Simulation summary

crystal & system & theory & remark & isotropic ¹⁹⁵Pt hyperfine coupling constant A$_{iso}$ [MHz] \\
\hline
magnesia (MgO) & Pt-on-Mg substitution (Pt$_\text{Mg}$), charge +1, spin 1/2, about D4h symmetry, nucleus: Pt with 6 O at 2.06 to 2.26 Å, part of the defect and with the most spin & r²SCAN on HSE06 geometries & transition-metal guests' couplings missed their lab check; much of the isotropic part may be the PAW potential's error; the orbital term is left out, and may be large; in a test radical the isotropic part was over 25% off the all-electron value & 95.5 \\